Computed values

We ran r2SCAN+SOC on the (010) facet of orthorhombic RuMo<sub>2</sub>Nb<sub>3</sub> (Cmmm) (d<sub>slab</sub> = 6.7 Å) and found that its E<sub>vac</sub> − E<sub>F</sub> is 4.56 eV.
When La2YNi (P4mm) is calculated with PET-OMat-S (machine-learned potential), the G<sub>VRH</sub> is 16.76 GPa, the E<sub>VRH</sub> is 43.66 GPa, the elastic tensor component C<sub>11</sub> is 80.28 GPa, the elastic tensor component C<sub>12</sub> is 20.57 GPa, the elastic tensor component C<sub>13</sub> is 24.62 GPa and the elastic tensor component C<sub>33</sub> is 43.56 GPa.
When the (100) surface of CrFe3Ir4 (I4/mmm) (7.5 Å film) is calculated with r²SCAN (remark: doubtful: the cells may be in different spin or electronic states, so their differences needn't come from the stated change), the net magnetic moment μ is 1.33 μB/atom.
We ran r²SCAN on a neutral Te-on-Mn antisite (Te<sub>Mn</sub>) in a sheet of MnTaTe<sub>2</sub> (cell size N<sub>atoms</sub> = 32) and found that its electronic density of states near the Fermi level (within about 0.4 eV) is 0.492 states/eV per atom, its spin polarisation near the Fermi level is 3.72 %, its cell spin magnetic moment is 10.15 μB and its maximum local spin moment is 2.333 μB.
We ran PBEsol+D3(BJ) on Al incorporated on the Sn sublattice (Al<sub>Sn</sub>) in monoclinic Bi<sub>2</sub>SnIn<sub>2</sub> (C2/m) (25% Al substitution) (remark: doubtful) and found that its electronic density of states near the Fermi level (within about 0.4 eV) is 0.469 states/eV per atom.
We ran LDA on Co substituting for Si in Mn5Si3-type Zr5Si3 (P63/mcm) (1 in 12) (remark: doubtful: it includes the strain energy of another functional's geometry) and found that its substitutional energy is 2.58 eV.
We ran r²SCAN on MgCd3O4 (Cmmm) and found that its lattice parameter a is 6.524 Å, its b-axis lattice constant is 9.218 Å, its unit-cell edge length c is 3.245 Å, its volumetric mass density is 7.242 g cm⁻³, its mean distance to the closest neighbouring atom is 2.248 Å and its average nearest-neighbor distance around Cd (CN = 6) is 2.336 Å.
We ran r²SCAN on a neutral Si-site vacancy (V<sub>Si</sub>) in monoclinic Cr<sub>2</sub>Y<sub>2</sub>CSi<sub>2</sub> (C2/m) (vs. pure elements, 28 atoms/cell) and found that its E<sub>form</sub> is 3.36 eV.
We ran v2-sregTM on Ba3MgO (Pm-3m) and found that its electronic density of states near the Fermi level (within about 0.4 eV) is 0.959 states/eV per atom.
We ran PBEsol+DMFT on monoclinic Ti<sub>2</sub>MoHf<sub>2</sub>S<sub>5</sub>Se<sub>5</sub> (Cm) and found that its largest screened d-shell local moment in the paramagnetic phase is 1.266 μB and its largest instantaneous d-shell magnetic moment is 2.116 μB.
When tetragonal Pt<sub>3</sub>YP (I4mm) is calculated with GGA-PBEsol, the electronic density of states near the Fermi level (within about 0.2 eV) is 0.364 states/eV per atom, the G<sub>VRH</sub> is 70.29 GPa, the E<sub>VRH</sub> is 187.9 GPa, the elastic tensor component C<sub>11</sub> is 249.3 GPa, the elastic tensor component C<sub>12</sub> is 167.3 GPa and the elastic tensor component C<sub>13</sub> is 141.8 GPa.
When Zn incorporated on the Cd sublattice (Zn<sub>Cd</sub>) in orthorhombic Hg<sub>3</sub>CdSTe<sub>3</sub> (Amm2) (1/4 substitution) is calculated with GGA-PBEsol, the substitutional energy is 0.16 eV.